First-principles data

monoclinic CuCaAlSe3 in Cm by AM05 -> volume per atom 26 Å3/atom
CsBe4As3 in P4/mmm, -1.5% uniaxial strain along [001] by B3PW91 -> computed E_g^dir 1.787 eV
triclinic PdInF6 in P-1 by AM05 (remark: doubtful: the average over energy may be far from the value at the Fermi level itself, and can even change the other way) -> density of states N(E) averaged over approximately E_F ± 0.2 eV 0.602 states/eV per atom
Co2B in I4/mcm, -0.5% uniaxial strain along [110] by PBEsol -> net spin moment 0.6 μB per atom; vs observed: unstrained Co2B (I4/mcm): saturation moment per atom 0.507 μB (printed per 3d atom)